DFT results

We ran a collision-limit estimate on ωB97M-V//PBE0-D3(BJ) on the gas-phase reaction TaF4(OtBu) → TaF4 + OtBu (remark: not checked against measurements) and found that its upper limit of log10 k∞ (k∞ in s⁻¹) at 200 °C is -30.5, its upper limit of log10 k∞ (k∞ in s⁻¹) at 300 °C is -21.7 and its upper limit of log10 k∞ (k∞ in s⁻¹) at 400 °C is -15.5.